Simulation summary

Zr$_{2}$CN (P4/mmm, No. 123), -2.4% biaxial strain in the (001) plane by DFT-PBE → strain perpendicular to the (001) plane 1.069 %
Li$_{2}$NbSe$_{2}$ (P$\bar{4}$m2, No. 115), +2.4% biaxial strain in the (001) plane, other dimensions held by MACE-MPA-0 (machine-learned potential) (remark: doubtful: it relaxed to a cell whose proportions differ from the given one's by over 8%) → E(ε) − E(0) 5.353 meV atom⁻¹, mean biaxial stress (tension positive) 1.647 GPa